Computed values

GGA-PBEsol run on Al3PAs2 (Imm2) finished: hole conductivity effective mass (directional harmonic mean) = 0.270 m₀, G_Hill = 41.30 GPa, E_Hill = 105.1 GPa, polycrystalline Poisson's ratio ν (Hill average) = 0.273, calculated Vickers hardness (empirical relation) = 6.237 GPa
GGA-PBEsol run on ordered MgSe0.5Te0.5 (R-3m) finished: hole conductivity effective mass (directional harmonic mean) = 0.298 m₀, G_Hill = 37.67 GPa, E_Hill = 92.54 GPa, C11 = 106.1 GPa, C12 = 31.35 GPa